Calculated properties

InAlSb₂ in No. 122, carriers: holes
functional: PBEsol, with HSE06's band energies
acoustic-phonon contribution to the hole resistivity, to the nearest 5%: 20 %
density of states effective mass m*_d of holes from HSE06 bands: 0.48 mₑ

WSeS in No. 187, carriers: holes
functional: PBEsol, with HSE06's band energies
acoustic-phonon contribution to the hole resistivity, to the nearest 5%: 70 %
density of states effective mass m*_d of holes from HSE06 bands: 0.62 mₑ

HgCdBe₂Te₄ in No. 121, carriers: holes
functional: PBEsol, with HSE06's band energies
acoustic-phonon contribution to the hole resistivity, to the nearest 5%: 0.00 %
density of states effective mass m*_d of holes from HSE06 bands: 0.25 mₑ

ZrS₂ in No. 164
functional: PBEsol, with HSE06's band energies
acoustic-phonon contribution to the hole resistivity, to the nearest 5%: 15 %
hole transport relaxation time τ_h: 13 fs
μ_p ∥ c (uniaxial crystal): 72 cm² V⁻¹ s⁻¹
hole mobility along the highest-mobility axis (full matrix elements): 72 cm² V⁻¹ s⁻¹
thermopower magnitude at a hole density of 10¹⁸ cm⁻³ from the same model: 510 μV/K
density of states effective mass m*_d of holes from HSE06 bands: 1.90 mₑ